LiNaTe$_2$Zn (I$\bar{4}$m2)
functional: r²SCAN
electronic permittivity: 6.08

Mg2Pd2Sn (R-3m), wavelength: 633, thickness: 10
functional: PBEsol
redness a* less yellowness b*: 7